{"compound": "LaAg3AuIn", "space_group": "#160", "method": "MACE-MPA-0 (machine-learned potential)", "remark": "doubtful: the cell and its end members may not have kept one structure", "energy of mixing from LaAg4In and LaAu4In in the F-43m structure [meV/atom]": -19.70}